Computed values

(110) ScAuAg surface [I4mm], 9.9 Å thick film by r2SCAN -> electron work function 4.11 eV
(110) Ti3Co2 surface [P4/mmm], 6.2 Å thick film by r2SCAN (remark: doubtful) -> electron work function 4.08 eV
(100) SrAu2Sn2 surface [P4/nmm], 4.6 Å thick film by r2SCAN -> electron work function 3.49 eV
(110) HfPt2Au surface [P4/mmm], 12.2 Å thick film by r2SCAN+SOC -> electron work function 4.88 eV
Ta4Mo, (001)-cut slab, approximately 8 Å thick, {100} in cubic notation, with vanadium replacing the outermost tantalum by r2SCAN -> electron work function 3.41 eV
(110) K2Pd2CoS4 surface [Fmmm], 5.3 Å thick film by LDA -> electron work function 3.23 eV
(10-10) V3Mo3Sb2 surface [R32], 6.1 Å thick film by r2SCAN+SOC -> electron work function 4.10 eV
ZnMoO4, Li_Zn center in a sheet, 1 out of 6 by r2SCAN (remark: doubtful) -> electron work function 8.25 eV
Sc3AgIn2 [P4/mmm], (110) surface, 4.7 Å film by LDA -> electron work function 3.45 eV
(10-10) Mn3Ga surface [P63/mmc], 8.8 Å thick film by HSE12s (remark: not the ground state; doubtful) -> electron work function 4.50 eV
Zr2TiAl [Fm-3m], (110) surface, 9.5 Å film by HSEsol (remark: doubtful) -> electron work function 3.97 eV
(10-10) D019 Ti3Al surface, 14.8 Å thick film by LDA -> electron work function 3.41 eV